DFT results

fluorite-type silica
functional: PBE
remark: doubtful: it includes the strain energy of another functional's geometry
energy relative to the I4/mmm structure: 956.7 meV/atom

niobium pentoxide [Pbam]
functional: PBE+D2
remark: doubtful: it includes the strain energy of another functional's geometry
energy relative to the I4/mmm structure: -85.47 meV/atom

cupric oxide [P4/nmm]
functional: MACE-MPA-0 (machine-learned potential)
remark: doubtful: it includes the strain energy of another functional's geometry
energy relative to the I4/mmm structure: 13.29 meV/atom

Ca [Im-3m]
functional: PET-MAD-S 1.6 (machine-learned potential)
energy relative to the I4/mmm structure: 0.00 meV/atom

WN [P63mc]
functional: PET-OMAD-S (machine-learned potential)
energy relative to the I4/mmm structure: 51.86 meV/atom

mercurous bromide [Fm-3m]
functional: rSCAN
remark: doubtful: it includes the strain energy of another functional's geometry
energy relative to the I4/mmm structure: 300.6 meV/atom

barium carbide [C2/c]
functional: PBEsol
energy relative to the I4/mmm structure: -14.03 meV/atom

tantalum pentoxide [Pmmn]
functional: SevenNet-l3i5+D3(BJ) (machine-learned potential)
energy relative to the I4/mmm structure: -175.7 meV/atom

RbAgO [I4/mmm], starting from the I-4m2 structure
functional: PBE
energy relative to the I4/mmm structure: 0.00 meV/atom

barium peroxide [Fm-3m]
functional: rSCAN
remark: doubtful: it includes the strain energy of another functional's geometry
energy relative to the I4/mmm structure: 1006 meV/atom

2-manganese tetraphosphide
functional: PBE
remark: doubtful: it includes the strain energy of another functional's geometry
energy relative to the I4/mmm structure: -575.8 meV/atom

AgIn2 [I4/mcm]
functional: PET-OMat-S (machine-learned potential)
energy relative to the I4/mmm structure: 49.03 meV/atom

CaC2-III [C2/m]
functional: WC
remark: doubtful: it includes the strain energy of another functional's geometry
energy relative to the I4/mmm structure: 3.28 meV/atom

NaAgO [F-43m]
functional: revPBE+D3(BJ)
remark: doubtful: it includes the strain energy of another functional's geometry
energy relative to the I4/mmm structure: 225.4 meV/atom

rock-salt LiCl [Fm-3m]
functional: vdW-DF
energy relative to the I4/mmm structure: -65.29 meV/atom

V2Se5 [Cmmm]
functional: LAK
remark: doubtful: it includes the strain energy of another functional's geometry
energy relative to the I4/mmm structure: -126.2 meV/atom

fcc tin
functional: LDA
remark: doubtful
energy relative to the I4/mmm structure: 22.28 meV/atom

hcp copper
functional: rSCAN
remark: doubtful: it includes the strain energy of another functional's geometry
energy relative to the I4/mmm structure: -29.46 meV/atom

HgI [F-43m]
functional: rSCAN
remark: doubtful: it includes the strain energy of another functional's geometry
energy relative to the I4/mmm structure: 371.9 meV/atom

zinc-blende copper(I) fluoride
functional: AM05
remark: doubtful: it includes the strain energy of another functional's geometry
energy relative to the I4/mmm structure: 57.24 meV/atom

barium disulfide [Cmce]
functional: SevenNet-l3i5+D3(BJ) (machine-learned potential)
energy relative to the I4/mmm structure: 2.05 meV/atom